Calculated properties

second TS in the aqueous Si-O bond-breaking reaction between H3PO4 and the Si(OH)3-OSi(OH)3 cluster model of SiO2, no further explicit waters, etchant at 1 mol/L, associative path; at this point: Si-O breaks; ωB97M-V/SMD//B3LYP-D4 (remark: the vibrations don't confirm a saddle); Si-O Wiberg bond order (bond to the leaving group): 0.27; intrinsic atomic orbital charge on the central Si: 1.91 e; intrinsic atomic orbital charge on the leaving O: -0.83 e
second intermediate of Si-O bond breaking in the aqueous etching of SiO2 by H3PO4 (modeled with the SiF3-OSiH3 cluster), 1 further explicit water, etchant at 1 mol/L, associative path; at this point: adduct; ωB97M-V/SMD//B3LYP-D4; Si-O Wiberg bond order (bond to the leaving group): 0.55; intrinsic atomic orbital charge on the central Si: 1.96 e; intrinsic atomic orbital charge on the leaving O: -1.00 e
third transition state in the aqueous cleavage of the Si-O bond of Si(OH)F2-OH by F⁻, 3 further explicit waters, etchant at 1 mol/L, associative path; at this point: Si-O breaks and H transfer; ωB97M-V/SMD//B3LYP-D4; Si-O Wiberg bond order (bond to the leaving group): 0.36; intrinsic atomic orbital charge on the central Si: 2.00 e; intrinsic atomic orbital charge on the leaving O: -0.73 e
the transition state in the aqueous cleavage of the Si-O bond of Si(CH2CH2CF3)(CH3)2-OSiH3 (a cluster model of a silylated oxide or low-k film) by H3PO4, 3 further explicit waters, etchant at 1 mol/L, direct path with no adduct; at this point: Si-O forms, Si-O breaks and 3 H transfers; ωB97M-V/SMD//B3LYP-D4; Si-O Wiberg bond order (bond to the leaving group): 0.42; intrinsic atomic orbital charge on the central Si: 1.49 e; intrinsic atomic orbital charge on the leaving O: -0.93 e; Si-O Wiberg bond order (forming bond): 0.29
first intermediate of Si–O bond scission in SiF3-OSiH3 (SiO2 cluster model) by aqueous HF2⁻, 6 further explicit waters, etchant at 1 mol/L, associative path; at this point: adduct; ωB97M-V/SMD//B3LYP-D4; Si-O Wiberg bond order (bond to the leaving group): 0.71; intrinsic atomic orbital charge on the central Si: 2.04 e; intrinsic atomic orbital charge on the leaving O: -1.02 e
2nd intermediate of water, aided by HF, cleaving the Si–O bond of Si(OH)2F–OSi(OH)3 (cluster model, SiO2) in aqueous solution, 3 further explicit waters, etchant at 1 mol/L, associative path; at this point: adduct; ωB97M-V/SMD//B3LYP-D4; Si-O Wiberg bond order (bond to the leaving group): 0.38; intrinsic atomic orbital charge on the central Si: 1.94 e; intrinsic atomic orbital charge on the leaving O: -0.86 e
first intermediate in the aqueous cleavage of the Si-O bond of Si(NH2)3-OSiH3 (a cluster model of silicon oxynitride) by HF with H3PO4, 3 further explicit waters, etchant at 1 mol/L, its parts already together, associative path; at this point: adduct; ωB97M-V/SMD//B3LYP-D4; Si-O Wiberg bond order (bond to the leaving group): 0.70; intrinsic atomic orbital charge on the central Si: 1.83 e; intrinsic atomic orbital charge on the leaving O: -1.01 e; Si-F Wiberg bond order (new bond): 0.47
intermediate in the aqueous cleavage of the Si-O bond of Si(CH2OH)(OH)2-OSiH3 (a cluster model of a low-k film or a silane's monolayer) by OH⁻, 3 further explicit waters, etchant at 1 mol/L, associative path; at this point: adduct; ωB97M-V/SMD//B3LYP-D4; Si-O Wiberg bond order (bond to the leaving group): 0.53; intrinsic atomic orbital charge on the central Si: 1.75 e; intrinsic atomic orbital charge on the leaving O: -1.04 e
second transition state in the aqueous acid hydrolysis of the Si-O bond of Si(OH)F2-OSiH3 (a cluster model of SiO2) by H3O⁺, no further explicit waters, etchant at 1 mol/L, associative path; at this point: Si-O breaks and H transfer; ωB97M-V/SMD//B3LYP-D4; Si-O Wiberg bond order (bond to the leaving group): 0.11; intrinsic atomic orbital charge on the central Si: 2.11 e; intrinsic atomic orbital charge on the leaving O: -0.88 e
first transition state in the aqueous cleavage of the Si-O bond of Si(OH)3-OC2H5 (a cluster model of deposited SiO2) by H3PO4, 3 further explicit waters, etchant at 1 mol/L, associative path; at this point: Si-O forms and H transfer; ωB97M-V/SMD//B3LYP-D4; Si-O Wiberg bond order (bond to the leaving group): 0.56; intrinsic atomic orbital charge on the central Si: 1.88 e; intrinsic atomic orbital charge on the leaving O: -0.64 e; Si-O Wiberg bond order (forming bond): 0.43
third transition state in the aqueous cleavage of the Si-O bond of Si(C6H5)(OH)2-OSiH3 (a cluster model of a low-k film or a silane's monolayer) by HF with H3O⁺, 3 further explicit waters, etchant at 1 mol/L, its parts already together, associative path; at this point: H transfer; ωB97M-V/SMD//B3LYP-D4; Si-O Wiberg bond order (bond to the leaving group): 0.34; intrinsic atomic orbital charge on the central Si: 1.83 e; intrinsic atomic orbital charge on the leaving O: -0.85 e
second TS in the aqueous Si-O bond-breaking reaction between HF and the Si(OH)F2-OSiH3 cluster model of SiO2, no further explicit waters, etchant at 1 mol/L, associative path; at this point: H transfer; ωB97M-V/SMD//B3LYP-D4; Si-O Wiberg bond order (bond to the leaving group): 0.46; intrinsic atomic orbital charge on the central Si: 2.07 e; intrinsic atomic orbital charge on the leaving O: -0.95 e
intermediate along the H3O⁺-driven acid-hydrolysis pathway for cleaving the Si-O linkage of Si(OSiH3)(OH)2-OSiH3 (cluster model for SiO2) in aqueous medium, no further explicit waters, etchant at 1 mol/L, associative path; at this point: adduct; ωB97M-V/SMD//B3LYP-D4; Si-O Wiberg bond order (bond to the leaving group): 0.38; intrinsic atomic orbital charge on the central Si: 1.92 e; intrinsic atomic orbital charge on the leaving O: -0.80 e
the intermediate in the aqueous cleavage of the Si-O bond of Si(OSiH3)F2-OSiH3 (a cluster model of SiO2) by OH⁻, 1 further explicit water, etchant at 1 mol/L, associative path; at this point: adduct; ωB97M-V/SMD//B3LYP-D4; Si-O Wiberg bond order (bond to the leaving group): 0.64; intrinsic atomic orbital charge on the central Si: 1.94 e; intrinsic atomic orbital charge on the leaving O: -1.01 e
intermediate no. 3 in the hydrolytic cleavage of the Si-O linkage of Si(OH)2F-OSi(OH)3, a SiO2 cluster model, in water, 2 further explicit waters, in pure water, associative path; at this point: adduct; ωB97M-V/SMD//B3LYP-D4; Si-O Wiberg bond order (bond to the leaving group): 0.36; intrinsic atomic orbital charge on the central Si: 1.93 e; intrinsic atomic orbital charge on the leaving O: -0.86 e
intermediate in the aqueous cleavage of the Si-O bond of Si(C6H5)(OH)2-OSiH3 (a cluster model of a low-k film or a silane's monolayer) by acid hydrolysis with H3O⁺, 3 further explicit waters, etchant at 1 mol/L, associative path; at this point: adduct; ωB97M-V/SMD//B3LYP-D4; Si-O Wiberg bond order (bond to the leaving group): 0.42; intrinsic atomic orbital charge on the central Si: 1.78 e; intrinsic atomic orbital charge on the leaving O: -0.86 e
transition state in the aqueous cleavage of the Si-O bond of SiH(GeH3)2-OH (a cluster model of SiGe) by H3PO4, 3 further explicit waters, etchant at 1 mol/L, direct path with no adduct; at this point: Si-O forms, Si-O breaks and H transfer; ωB97M-V/SMD//B3LYP-D4; Si-O Wiberg bond order (bond to the leaving group): 0.46; intrinsic atomic orbital charge on the central Si: 0.72 e; intrinsic atomic orbital charge on the leaving O: -0.81 e; Si-O Wiberg bond order (forming bond): 0.34
fifth intermediate in the aqueous cleavage of the Si-O bond of Si(OSiH3)F2-OSiH3 (a cluster model of SiO2) by acid hydrolysis with H3O⁺, 1 further explicit water, etchant at 1 mol/L, associative path; at this point: adduct; ωB97M-V/SMD//B3LYP-D4; Si-O Wiberg bond order (bond to the leaving group): 0.35; intrinsic atomic orbital charge on the central Si: 2.01 e; intrinsic atomic orbital charge on the leaving O: -0.81 e
second intermediate in the aqueous cleavage of the Si-O bond of Si(CH3)2-O in the ring Si(CH3)2O(SiH2O) (a cluster model of a low-k organosilicate) by HF with H3O⁺, 3 further explicit waters, etchant at 1 mol/L, its parts already together, associative path; at this point: adduct; ωB97M-V/SMD//B3LYP-D4; Si-O Wiberg bond order (bond to the leaving group): 0.49; intrinsic atomic orbital charge on the central Si: 1.70 e; intrinsic atomic orbital charge on the leaving O: -0.84 e; Si-F Wiberg bond order (new bond): 0.43
fourth intermediate in the aqueous cleavage of the Si-O bond of SiF3-OAl(OH)2(H2O) (a cluster model of a silicate of Al) by HF, 3 further explicit waters, etchant at 1 mol/L, associative path; at this point: adduct; ωB97M-V/SMD//B3LYP-D4; Si-O Wiberg bond order (bond to the leaving group): 0.44; intrinsic atomic orbital charge on the central Si: 1.97 e; intrinsic atomic orbital charge on the leaving O: -0.85 e
third transition state in the aqueous cleavage of the Si-O bond of Si(CF3)(OH)2-OSiH3 (a cluster model of a low-k film or a silane's monolayer) by acid hydrolysis with H3O⁺, 3 further explicit waters, etchant at 1 mol/L, associative path; at this point: Si-O breaks and H transfer; ωB97M-V/SMD//B3LYP-D4; Si-O Wiberg bond order (bond to the leaving group): 0.18; intrinsic atomic orbital charge on the central Si: 1.77 e; intrinsic atomic orbital charge on the leaving O: -0.85 e
third intermediate in the aqueous cleavage of the Si-O bond of Si-OH at a corner of the cage Si4O6, whose other corners bear H (a cluster model of SiO2) by acid hydrolysis with H3O⁺, 3 further explicit waters, etchant at 1 mol/L, associative path; at this point: adduct; ωB97M-V/SMD//B3LYP-D4; Si-O Wiberg bond order (bond to the leaving group): 0.37; intrinsic atomic orbital charge on the central Si: 1.88 e; intrinsic atomic orbital charge on the leaving O: -0.68 e
the fourth transition state in the aqueous cleavage of the Si-O bond of SiF3-OSn(OH)3 (a cluster model of a silicate of Sn) by H3PO4, 3 further explicit waters, etchant at 1 mol/L, associative path; at this point: H transfer; ωB97M-V/SMD//B3LYP-D4; Si-O Wiberg bond order (bond to the leaving group): 0.44; intrinsic atomic orbital charge on the central Si: 1.95 e; intrinsic atomic orbital charge on the leaving O: -0.83 e
intermediate in the aqueous cleavage of the Si-O bond of Si(SiH3)3-OH (a cluster model of silicon) by water, 3 further explicit waters, in pure water, associative path; at this point: adduct; ωB97M-V/SMD//B3LYP-D4; Si-O Wiberg bond order (bond to the leaving group): 0.62; intrinsic atomic orbital charge on the central Si: 0.76 e; intrinsic atomic orbital charge on the leaving O: -0.87 e
the fourth transition state in the aqueous cleavage of the Si-O bond of Si(OSiH3)(OH)2-OSiH3 (a cluster model of SiO2) by water, 4 further explicit waters, in pure water, associative path; at this point: Si-O breaks; ωB97M-V/SMD//B3LYP-D4; Si-O Wiberg bond order (bond to the leaving group): 0.22; intrinsic atomic orbital charge on the central Si: 1.90 e; intrinsic atomic orbital charge on the leaving O: -0.87 e